Compound & Symmetry & Case & Functional & V/N [Å^3/atom] \\
\hline
Ti4Mo3Ir & Pmmm & - & r²SCAN+rVV10 & 15.3 \\
orthorhombic ScAl$_{2}$N$_{3}$ & Imm2, No. 44 & - & r2SCAN & 11.7 \\
tetragonal Na$_{2}$ScGaS$_{4}$ & I$\bar{4}$, No. 82 & - & PET-OMAD-S (machine-learned potential) & 24.1 \\
trigonal In$_{2}$Te & P$\bar{3}$m1, No. 164 & - & HSEsol+SOC & 29.8 \\
tetragonal NbIrCo$_{2}$ & P4/mmm, No. 123 & - & PET-OMat-S (machine-learned potential) & 13.2 \\
monoclinic Hg$_{3}$ZnSeTe$_{3}$ & Pm, No. 6 & - & HSE03 & 32.3 \\
ScPtP & F-43m & - & HSE06 & 18.0 \\
rhombohedral Al$_{7}$P$_{4}$As$_{3}$ & R3m, No. 160 & - & PET-OMAD-S (machine-learned potential) & 21.5 \\
cubic HfWZn$_{4}$ & F$\bar{4}$3m, No. 216 & - & PBEsol & 14.4 \\
orthorhombic Mg$_{2}$NiO$_{3}$ & Immm, No. 71 & under uniaxial strain of -1% in the [100] direction & PBE0-1/3 & 9.1 \\
rhombohedral SrAg$_{2}$PbCl$_{6}$ & R$\bar{3}$, No. 148 & pressure: 3 GPa & PBEsol & 25.2 \\
tetragonal RbLiTeO$_{4}$ & I$\bar{4}$, No. 82 & - & r²SCAN+D3(BJ)-ATM & 18.1 \\